Simulation summary

CsBi2ClF6 (Imm2) / r2SCAN, of the electrons alone, at long wavelengths / n_max − n_min: 0.165 / refractive index n: 1.750
Na₂TlBi (Fm3̄m) / r2SCAN, of the electrons alone / n_max − n_min: 0.000 / refractive index n: 6.453
Tl3YF6 (Fm-3m) / HSE06, of the electrons alone, at long wavelengths / n_max − n_min: 0.000 / refractive index n: 1.630
NbO₂(ClO₂) (Cc) / r2SCAN, of the electrons alone, at long wavelengths / n_max − n_min: 0.561 / refractive index n: 2.025